Simulation summary

Within rev-vdW-DF2, Pb2SBr2 [R-3m] is found to have a harmonic average of the effective mass of holes over crystal directions of 0.472 m₀, a Voigt–Reuss–Hill shear modulus of 11.45 GPa, a polycrystalline Young's modulus (Hill) of 29.38 GPa, a stiffness matrix element C11 of 47.95 GPa and a stiffness matrix element C12 of 15.05 GPa.
Within TASK, BeMnTe2 [I-42d, tetragonal] is found to have an average electron effective mass of 0.81 m₀.